Computed values

Formula, Symmetry, System, Theory, Remark, Result, measured
PdTaF6, "C2/m, No. 12", "freestanding sheet, 1 layer", rVV10, -, calculated band gap 0.00 eV, -
ZrTiCoPd, "P4mm, No. 99", -, GGA-PBEsol, -, V/N 15.2 Å^3/atom, -
Nb2Cr3Mo, "R-3m, No. 166", -, rSCAN, doubtful: it includes the strain energy of another functional's geometry, "E_mix (ref. NbCr2 and NbMo2, both Fd-3m) 26.58 meV atom⁻¹", -
SrAu4Zn6, "P-6m2, No. 187", "cadmium-for-gold substitution (Cd_Au) (9-fold site), 8.33% Cd", GGA-PBEsol, -, mean density of states in a window of roughly ±0.4 eV centred on E_F 0.366 states/eV per atom, -
YScCSe, R3m, "(11-20) surface, 5.4 Å film", r²SCAN, -, VBM depth below vacuum 3.64 eV, -
α-cristobalite silicon(IV) oxide(101) surface, "P4_12_12, No. 92", 4.1 Å film, GGA-PBEsol, -, VBM depth below vacuum 8.28 eV, SiO2 (amorphous): ionisation energy = 9.4 eV
WCo8, "I4/mmm, No. 139", -, r²SCAN, -, magnetization M 1.39 μB per atom, -
Ca2Ga2O5, "Ima2, No. 46", "hydrogen-for-oxygen substitution (H_O) (6-fold site), 1 in 20", GGA-PBEsol, -, calculated max. energy gap near E_F 2.873 eV; calculated E_LUMO − E_HOMO 0.000 eV, -
Al3BN2P2, P3m1, "(11-20) surface, 4.9 Å film", HSE, -, E_vac − E_CBM 3.58 eV, -
Fe11Si5, "Pm-3m, No. 221", "molybdenum-for-iron substitution (Mo_Fe) (next to 3 Fe and 5 Si), 1 in 22", HSE, "doubtful: the cells may differ in a second way, such as a distortion that only some of them made, so their differences needn't come from the stated change", mean density of states in a window of roughly ±0.4 eV centred on E_F 0.299 states/eV per atom; spin polarization near the Fermi level -31.07 %; total magnetization of the cell 53.29 μ_B, -
HfRuGa(10-10) surface, "P-62m, No. 189", 18.2 Å film, AM05, -, mean density of states in a window of roughly ±0.2 eV centred on E_F 0.524 states/eV per atom, -
BaCuGa2(001) surface, "Cmcm, No. 63", 10.6 Å film, GGA-PBEsol, doubtful, mean density of states in a window of roughly ±0.2 eV centred on E_F 0.591 states/eV per atom, -